DFT (PBEsol) predicts that the (010) surface of orthorhombic ordered TaGe$_{0.5}$Si$_{1.5}$ in Amm2 (film thickness 4.6 Å) has a specific surface energy of 2.07 J/m².